Calculated properties

According to r2SCAN+rVV10, the etch step (*O)3SiF + HF(g) + H2O(g) → (*O)2SiF2 + *OH + H2O(g) (HF breaking the Si-O back bond, with H2O as the proton's relay) on amorphous SiO2 with 4.1 F per nm² (at the Si that starts bonded to F at 1.56, O at 1.61, O at 1.62 and O at 1.64 Å, whose 1.64 Å bond breaks, 1.45 nm² cell) (remark: one patch of a glass that a learned potential made; one site of one small amorphous model; the surface is metastable, as it has a lower form) has a Si-F distance at the transition state (a bond that the reaction forms) of 1.73 Å, a O-H distance at the transition state (a bond that the reaction forms, shorter of two) of 1.02 Å, a O-H distance at the transition state (a bond that the reaction forms, longer of two) of 1.39 Å, a F-H distance at the transition state (a bond that the reaction breaks) of 1.49 Å, a O-H distance at the transition state (a bond that the reaction breaks) of 1.09 Å and a Si-O distance at the transition state (a bond that the reaction breaks) of 1.78 Å. According to r2SCAN+rVV10, the etch step (*Si)2(*SiH)Si• + SF6(g) → (*Si)2(*SiH)SiF + SF5(g) (the dangling bond taking F from SF6) on (2×1)-reconstructed Si(100) surface with each dimer atom capped by a single H (supercell cross-section 1.18 nm²) has a Si-F distance at the transition state (a bond that the reaction forms) of 2.33 Å, a F-S distance at the transition state (a bond that the reaction breaks) of 1.75 Å and a lower bound on the transition state's imaginary frequency of 449 cm-1.